First-principles data

DFT-PBEsol predicts that TlMnVCl6(11-20) (space group P312, trigonal) (12.6 Å film) has a surface energy of 0.18 J/m2.
r²SCAN+SOC gives ordered Hg0.5Zn0.5S(010) (space group Pna2_1, orthorhombic) (15.9 Å film) (remark: doubtful: it includes the strain energy of another functional's geometry) a surface energy of 0.33 J/m2.
HSEsol gives Y3PdAg2(110) (space group P4/mmm, tetragonal) (7.5 Å film) (remark: doubtful: it includes the strain energy of another functional's geometry) a surface energy of 1.14 J/m2.
rVV10 gives ZrRhAs(010) (space group Pnma, orthorhombic) (7.8 Å film) (remark: doubtful: it includes the strain energy of another functional's geometry) a surface energy of 1.98 J/m2.
BEEF-vdW gives Sr3In4Al2(010) (space group C2/m, monoclinic) (9.7 Å film) (remark: doubtful: it includes the strain energy of another functional's geometry) a surface energy of 0.67 J/m2.
DFT-PBEsol predicts that CaLa5(110) (space group P4/mmm, tetragonal) (5.1 Å film) has a surface energy of 0.78 J/m2.
DFT (LDA) predicts that AgSn2Bi(001) (space group Cmcm, orthorhombic) (12.8 Å film) (remark: doubtful: it includes the strain energy of another functional's geometry) has a surface energy of 0.66 J/m2.
DFT-PBEsol predicts that CsAlH2(100) (space group Cmcm, orthorhombic) (5.9 Å film) has a surface energy of 0.28 J/m2.